First-principles data

Task: estimate the r²SCAN result for vanadium replacing Si in zinc-blende SiGe (alloy with ordered site occupancies, energetically preferred defect structure taken separately for each charge) (remark: not checked against measurements).
Answer: trace of the relaxation volume tensor for q = -1, EF at the VBM 6.2 Å³, relaxation volume at charge -1, Fermi level at the bottom of the conduction band 9.1 Å³, biaxial strain coefficient of the formation energy ((001) plane, tensile strain positive) in charge state -1, Fermi energy at the valence-band maximum -43 meV/% and slope of defect formation energy vs. tensile strain, uniaxial stress along [110], charge -1, Fermi level at the valence band edge -21 meV/%

Q: What does RPBE give for Mo on Cu's site in Cu (Fm-3m) (remark: the same calculation in PBEsol missed its lab check)?
A: The Ω_rel is 5.0 Å³, the rate of change of formation energy with (111) in-plane biaxial tensile strain is -51 meV/% and the formation energy change per unit tensile strain under [100] uniaxial stress is -7 meV/%.

Q: What does HSE give for Tc replacing Mg in B1 magnesium oxide (most favourable atomic arrangement for each defect charge) (remark: not checked against measurements)?
A: The Ω_rel at q = 0 is 2.8 Å³.

Q: What does DD-r2SCAN give for B on C's site in 3C-SiC (F-43m) (in its lowest form at each charge) (remark: not checked against measurements)?
A: The trace of the relaxation volume tensor for q = -1, EF at the VBM is 5.4 Å³, the relaxation volume at charge -1, Fermi level at the bottom of the conduction band is 5.7 Å³, the biaxial strain coefficient of the formation energy ((001) plane, tensile strain positive) in charge state -1, Fermi energy at the valence-band maximum is -106 meV/% and the slope of defect formation energy vs. tensile strain, uniaxial stress along [110], charge -1, Fermi level at the valence band edge is -56 meV/%.

Q: What does HSE give for Si on Hf's site next to interstitial O in HfO2 (Pca21) (in its lowest form at each charge) (remark: not checked against measurements)?
A: The Ω_rel at q = 0 is 4.6 Å³, the dE_f/dε for biaxial strain in the (001) plane, tension positive, q = 0 is -214 meV/% and the strain derivative of the defect formation energy under uniaxial tension along [100], charge state 0 is -62 meV/%.

Q: What does GGA-PBEsol give for Ti at an interstitial site in silicon-I (in the most stable geometry along its diffusion pathway) (remark: the same calculation in r2SCAN missed its lab check)?
A: The Ω_rel at q = 0 is 3.4 Å³.

Q: What does DD-r2SCAN give for interstitial Ti in beta-Si3N4 (P63/m) (in its lowest form at each charge) (remark: not checked against measurements)?
A: The trace of the relaxation volume tensor for q = +1, EF at the VBM is 2.9 Å³ and the relaxation volume at charge +1, Fermi level at the bottom of the conduction band is 5.1 Å³.

Q: What does DD-r2SCAN give for Fe on Zr's site in monoclinic ZrO2 (P21/c) (in its lowest form at each charge) (remark: not checked against measurements)?
A: The trace of the relaxation volume tensor for q = -1, EF at the VBM is -1.5 Å³ and the relaxation volume at charge -1, Fermi level at the bottom of the conduction band is -1.8 Å³.

Q: What does GGA-PBEsol give for Ag at an interstitial site in wurtzite aluminum nitride (in the most stable geometry along its diffusion pathway) (remark: not checked against measurements)?
A: The trace of the relaxation volume tensor for q = +1, EF at the VBM is 17.5 Å³ and the relaxation volume at charge +1, Fermi level at the bottom of the conduction band is 24.1 Å³.

Task: estimate the r²SCAN result for a N-on-Ga antisite in wurtzite gallium nitride (most favourable atomic arrangement for each defect charge) (remark: not checked against measurements).
Answer: trace of the relaxation volume tensor for q = +1, EF at the VBM -7.0 Å³, relaxation volume at charge +1, Fermi level at the bottom of the conduction band -1.3 Å³, biaxial strain coefficient of the formation energy ((001) plane, tensile strain positive) in charge state +1, Fermi energy at the valence-band maximum 278 meV/% and slope of defect formation energy vs. tensile strain, uniaxial stress along [100], charge +1, Fermi level at the valence band edge 94 meV/%

Task: estimate the HSE result for Mg on Al's site in α-Al2O3 (R-3c) (in its lowest form at each charge) (remark: not checked against measurements).
Answer: trace of the relaxation volume tensor for q = -1, EF at the VBM 4.6 Å³, relaxation volume at charge -1, Fermi level at the bottom of the conduction band -3.6 Å³, biaxial strain coefficient of the formation energy ((001) plane, tensile strain positive) in charge state -1, Fermi energy at the valence-band maximum -209 meV/% and slope of defect formation energy vs. tensile strain, uniaxial stress along [100], charge -1, Fermi level at the valence band edge -73 meV/%

Task: estimate the r²SCAN result for Sb replacing Ni in CaF2-type nickel disilicide (remark: not checked against measurements).
Answer: Ω_rel 28.6 Å³, rate of change of formation energy with (001) in-plane biaxial tensile strain -177 meV/% and formation energy change per unit tensile strain under [100] uniaxial stress -52 meV/%

Q: What does DD-r2SCAN give for a pair made of O replacing P and a P-on-In antisite in ZB indium phosphide (most favourable atomic arrangement for each defect charge)?
A: The trace of the relaxation volume tensor for q = +1, EF at the VBM is -26.3 Å³, the relaxation volume at charge +1, Fermi level at the bottom of the conduction band is -12.2 Å³, the biaxial strain coefficient of the formation energy ((001) plane, tensile strain positive) in charge state +1, Fermi energy at the valence-band maximum is 106 meV/%, the rate of change of the formation energy with uniaxial-stress tensile strain along [110], q = +1, Fermi energy at the valence band edge, lowest value over orientations is -16 meV/% and the max ∂E_form/∂ε for [110] uniaxial stress, tension positive, maximum taken over orientations, charge state q = +1, εF = VBM is 121 meV/%.

Task: estimate the r²SCAN result for Mg on Mo's site in Mo (Im-3m).
Answer: relaxation volume V_rel calculated with a supercell of 216 lattice sites 0.7 Å³, nearest defect atom–Mo distance 2.78 angstrom and Bader charge of the Mg defect atom 1.57 e

Q: What does r²SCAN give for interstitial Cu in alpha-quartz SiO2 (P3221) (in the lowest form on its migration path) (remark: not checked against measurements)?
A: The trace of the relaxation volume tensor for q = +1, EF at the VBM is 7.9 Å³ and the relaxation volume at charge +1, Fermi level at the bottom of the conduction band is 22.8 Å³.

Q: What does r²SCAN give for Ge at an interstitial site in carbon (C) (Fd-3m) (in the most stable geometry along its diffusion pathway) (remark: a rival form or path lies close; this method missed its lab check)?
A: The trace of the relaxation volume tensor for q = +2, EF at the VBM is 21.4 Å³ and the relaxation volume at charge +2, Fermi level at the bottom of the conduction band is 23.1 Å³.

Q: What does RPBE give for O at an interstitial site in cobalt (Co) (Fm-3m) (ferromagnetic, energetically preferred site, O with 6 Co neighbors) (remark: rough, from a coarse k-mesh)?
A: The Ω_rel is 9.3 Å³.

Task: estimate the r²SCAN result for O trapped at a vacancy of Sc in Al3Sc (Pm-3m) (O next to 3 Al) (remark: rough, from a coarse k-mesh).
Answer: Ω_rel 2.8 Å³

Task: estimate the r²SCAN result for W replacing Si in cobalt disilicide (CoSi2) (Fm-3m).
Answer: relaxation volume V_rel calculated with a supercell of 192 lattice sites 6.5 Å³, nearest defect atom–Co distance 2.32 angstrom and Bader charge of the W defect atom 0.88 e

Task: estimate the r²SCAN result for Co on Ag's site in Ag (Fm-3m).
Answer: relaxation volume V_rel calculated with a supercell of 216 lattice sites -4.6 Å³, nearest defect atom–Ag distance 2.86 angstrom, Bader charge of the Co defect atom 0.32 e and μ_Co of the defect atom (local, > 0 if aligned with the cell moment) 2.02 μ_B

Task: estimate the HSE result for a pair made of an In monovacancy and H at an interstitial site in IGZO (InGaZnO4) (P2/m) (cation-ordered cell, minimum-energy defect configuration for every charge state) (remark: not checked against measurements).
Answer: trace of the relaxation volume tensor for q = -1, EF at the VBM 1.4 Å³ and relaxation volume at charge -1, Fermi level at the bottom of the conduction band -2.3 Å³

Task: estimate the HSE result for N on O's site next to Ti on Ga's site in beta-Ga2O3 (C2/m) (in its lowest form at each charge) (remark: the pair may not be bound; not checked against measurements).
Answer: trace of the relaxation volume tensor for q = +2, EF at the VBM 5.0 Å³, relaxation volume at charge +2, Fermi level at the bottom of the conduction band 19.8 Å³, biaxial strain coefficient of the formation energy ((001) plane, tensile strain positive) in charge state +2, Fermi energy at the valence-band maximum -211 meV/% and slope of defect formation energy vs. tensile strain, uniaxial stress along [100], charge +2, Fermi level at the valence band edge -101 meV/%

Q: What does r²SCAN give for H trapped at a vacancy of Ta in TaN (P-62m) (the lowest of the inequivalent Ta sites, H next to 3 Ta and 6 N) (remark: rough, from a coarse k-mesh)?
A: The Ω_rel is -2.0 Å³.

Q: What does GGA-PBEsol give for H at an interstitial site in bixbyite indium(III) oxide (in the most stable geometry along its diffusion pathway) (remark: not checked against measurements)?
A: The trace of the relaxation volume tensor for q = +1, EF at the VBM is 3.8 Å³ and the relaxation volume at charge +1, Fermi level at the bottom of the conduction band is 9.1 Å³.

Q: What does GGA-PBEsol give for Ni on Ta's site in Ta (Im-3m) (remark: this method missed its lab check)?
A: The Ω_rel is -6.9 Å³, the rate of change of formation energy with (110) in-plane biaxial tensile strain is 86 meV/% and the formation energy change per unit tensile strain under [100] uniaxial stress is 24 meV/%.

Task: estimate the HSEsol result for N on O's site next to interstitial H in wurtzite ZnO (P63mc) (in its lowest form at each charge) (remark: not checked against measurements).
Answer: Ω_rel at q = 0 2.8 Å³, dE_f/dε for biaxial strain in the (001) plane, tension positive, q = 0 0 meV/%, strain sensitivity of the defect formation energy under [100] uniaxial tensile stress, signed minimum over orientations (q = 0) -27 meV/% and highest slope of formation energy vs. tensile strain among defect orientations, uniaxial stress along [100], charge 0 14 meV/%

Q: What does HSE give for a pair made of C replacing B and a B monovacancy in c-boron nitride (most favourable atomic arrangement for each defect charge) (remark: not checked against measurements)?
A: The trace of the relaxation volume tensor for q = -1, EF at the VBM is 0.3 Å³, the relaxation volume at charge -1, Fermi level at the bottom of the conduction band is -0.2 Å³, the lower bound over defect orientations of the formation energy change per unit tensile biaxial strain in the (001) plane, charge -1, Fermi level at VBM is -63 meV/%, the (dE_f/dε_∥)_max over orientations, (001) biaxial strain, tension positive, q = -1, EF = E_VBM is 12 meV/%, the rate of change of the formation energy with uniaxial-stress tensile strain along [110], q = -1, Fermi energy at the valence band edge, lowest value over orientations is -38 meV/% and the max ∂E_form/∂ε for [110] uniaxial stress, tension positive, maximum taken over orientations, charge state q = -1, εF = VBM is 39 meV/%.

Task: estimate the DD-r2SCAN result for Co replacing B in zinc-blende boron arsenide (most favourable atomic arrangement for each defect charge) (remark: not checked against measurements).
Answer: trace of the relaxation volume tensor for q = -1, EF at the VBM 12.4 Å³, relaxation volume at charge -1, Fermi level at the bottom of the conduction band 13.4 Å³, biaxial strain coefficient of the formation energy ((001) plane, tensile strain positive) in charge state -1, Fermi energy at the valence-band maximum -172 meV/% and slope of defect formation energy vs. tensile strain, uniaxial stress along [110], charge -1, Fermi level at the valence band edge -85 meV/%

Q: What does RPBE give for Fe on Mo's site in α-MoSi2 (I4/mmm) (remark: not checked against measurements)?
A: The Ω_rel is -3.6 Å³, the m_loc (solute) is 1.5 μ_B, the defect-induced magnetic moment change ΔM is 1.8 μ_B, the rate of change of formation energy with (001) in-plane biaxial tensile strain is 55 meV/% and the formation energy change per unit tensile strain under [100] uniaxial stress is 21 meV/%.

Task: estimate the r²SCAN result for substitutional Sn in germanium-I (most favourable atomic arrangement for each defect charge).
Answer: Ω_rel at q = 0 11.0 Å³, dE_f/dε for biaxial strain in the (001) plane, tension positive, q = 0 -64 meV/% and strain derivative of the defect formation energy under uniaxial tension along [110], charge state 0 -32 meV/%

Task: estimate the HSE result for a pair made of Cl replacing O and an O monovacancy in C-type yttria (in the most stable geometry along its diffusion pathway) (remark: a rival form or path lies close; not checked against measurements).
Answer: trace of the relaxation volume tensor for q = +3, EF at the VBM 14.1 Å³ and relaxation volume at charge +3, Fermi level at the bottom of the conduction band 28.0 Å³

Task: estimate the r²SCAN result for an Al-on-Mo antisite in Al8Mo3 intermetallic (C2/m) (Wyckoff multiplicity 4, point symmetry Cs, monoclinic angle β = 101°).
Answer: relaxation volume V_rel calculated with a supercell of 99 lattice sites 3.5 Å³